Mg1 Pb4 S2 Se3 (R-3m, no. 166)
functional: HSE
Debye temperature from elastic constants: 224.2 K